DFT results

We ran DFT-PBEsol on Cs substituting for Rb in RbAu4In2 (I4/mcm) (1 in 4) and found that its energy of substitution is 0.19 eV.